{"formula": "low-density amorphous InGaZnO₄ (5.24 g/cm³)", "case": "O atom (bonded to 2 In and 2 Zn; 2.63 Å from the defect) at interstitial H (charge +1; as a hydroxyl; nearest metals Zn at 2.4 Å, Zn at 2.4 Å, In at 2.7 Å, In at 2.7 Å and In at 2.7 Å)", "xc": "r2SCAN meta-GGA", "remark": "not checked against measurements; a learned potential made the glass; without the cell's charged background, about 0.2 eV higher per unit of positive charge; with the core hole its sign may differ", "initial-state O 1s core-level shift (CLS) from the mean O binding energy in the defect-free film [eV]": -0.15, "initial-state O 1s core-level binding energy shift relative to the same atom in the defect-free structure [eV]": 0.30}